Calculated properties

Task: estimate the WC result for 3C-SiC (+2.4% uniaxial strain along [001], other dimensions held).
Answer: theoretical energy gap 1.17 eV
In the lab, unstrained SiC (3C, F-43m) shows a band gap of 2.36 eV (298 K).

Q: What does DFT (PBE) give for monoclinic Si2GeSn (space group Cm) (-3.6% uniaxial strain along [100])?
A: The density of states within about 0.4 eV of the Fermi energy is 0.120 states/eV per atom, the E_strained − E_unstrained is 11.49 meV atom⁻¹ and the uniaxial stress σ (positive in tension) is -4.061 GPa.

Q: What does DFT (PBE) give for MnZn3 (space group R-3m) (remark: not the ground state)?
A: The crystal density is 7.331 g/cm³, the mean nearest-neighbour distance is 2.666 Å, the cell length a is 2.714 Å, the c lattice constant is 26.75 Å and the closest interatomic contact involving zinc is 2.650 Å.

Task: estimate the DFT (PBEsol) result for orthorhombic SmLaRh2Pt2 (space group Imm2).
Answer: magnetic moment 0.95 μ_B/atom